DFT results

Calculations on orthorhombic ZnSb(010) surface (11.7 Å film) with PET-OMat-S+D3(BJ) (machine-learned potential) yield a surface energy σ of 0.60 J m-2. In experiments on InAs (zincblende, F-43m), the electron affinity is 4.9 eV (298 K). Calculations on wurtzite InAs(11-20) surface (6.5 Å film) with DFT-PBE yield an E_vac − E_CBM of 4.14 eV.